TbRu2B2 [#139] by DFT (PBEsol) -> lowest ω_opt(Γ) (< 0 if imaginary) 100.8 cm^-1
InAl3N4 [P3m1], +3% uniaxial strain along [0001] by DFT (PBEsol) -> lowest ω_opt(Γ) (< 0 if imaginary) 94.14 cm^-1, κ_l,avg (300 K) 86.55 W/(m K), 300 K lattice thermal conductivity (LTC) transverse to the c axis 109.4 W/(m K), lattice thermal conductivity κ_L along c at room temperature 40.85 W/(m K), average κ_L at room temperature (isotopically pure) 86.98 W/(m K)
NiCuPb2 [#164] by PET-OMat-S (machine-learned potential) -> lowest ω_opt(Γ) (< 0 if imaginary) 85.04 cm^-1
Ba2RuRhSn2 [P-4m2] by DFT (PBEsol) -> lowest ω_opt(Γ) (< 0 if imaginary) 64.95 cm^-1
KAl2BiO6 [#146], under 8 GPa by r2SCAN+D3(BJ) -> lowest ω_opt(Γ) (< 0 if imaginary) 181.8 cm^-1
GeTe2 (germanium ditelluride) [#92] by PET-MAD-S 1.6 (machine-learned potential) -> lowest ω_opt(Γ) (< 0 if imaginary) 22.07 cm^-1
Sn3ZrS7Te [#156] by rVV10 -> lowest ω_opt(Γ) (< 0 if imaginary) 18.05 cm^-1
Ta2W4Mo [R-3m] by PET-MAD-S 1.6 (machine-learned potential) -> lowest ω_opt(Γ) (< 0 if imaginary) 115.3 cm^-1
AlAsO4 (aluminum orthoarsenate) [#65] by r2SCAN meta-GGA -> lowest ω_opt(Γ) (< 0 if imaginary) 181.3 cm^-1, average high-frequency dielectric constant 3.702, static refractive index n(0) averaged over directions 1.924 [experiment: AlAsO4 (trigonal, P3121): refractive index 1.596 (at 589.6 nm)]
Ca2CuO3 (dicalcium cuprate) [#71], ε_biax = +2% in the (100) plane, all other strains zero by DFT (PBEsol) -> lowest ω_opt(Γ) (< 0 if imaginary) 154.9 cm^-1
Na2CsNbO4 [#121] by r2SCAN meta-GGA -> lowest ω_opt(Γ) (< 0 if imaginary) 91.46 cm^-1, average high-frequency dielectric constant 2.832, static refractive index n(0) averaged over directions 1.683, refractive index difference n_e − n_o 0.016
CdLuAsS [#160] by DFT (PBEsol) -> lowest ω_opt(Γ) (< 0 if imaginary) 28.86 cm^-1
Fe2Co3Ge [#164], uniaxially strained by -3% along [0001], zero transverse strain by DFT (PBEsol) -> lowest ω_opt(Γ) (< 0 if imaginary) 158.2 cm^-1
Sr2AuBiO6 [C2/m], +1.6% biaxial strain in the (010) plane by DFT (PBEsol) -> lowest ω_opt(Γ) (< 0 if imaginary) 75.03 cm^-1, average high-frequency dielectric constant 5.511, static refractive index n(0) averaged over directions 2.348
BaLa2Zn2 [Cmmm] by HSE12s -> lowest ω_opt(Γ) (< 0 if imaginary) 25.25 cm^-1
Ca3AgSn2 [#123] by DFT (PBEsol) -> lowest ω_opt(Γ) (< 0 if imaginary) 58.83 cm^-1